r²SCAN predicts that Ti2TaVN6 (titanium tantalum vanadium nitride) (No. 115) has a ΔEf of -1.31 eV/atom.
r²SCAN predicts that MnCoNi2Be2 (P4mm) has a G of 107 GPa and a Young's modulus (Y) of 265 GPa.
r²SCAN predicts that CoAl3O6 (cobalt aluminum oxide) (No. 148) has a magnetization M of 0.00 Bohr magnetons per atom.
r²SCAN predicts that CuWO3 (copper tungsten oxide) (No. 65) (spin-restricted) has a ΔEf of -1.76 eV/atom.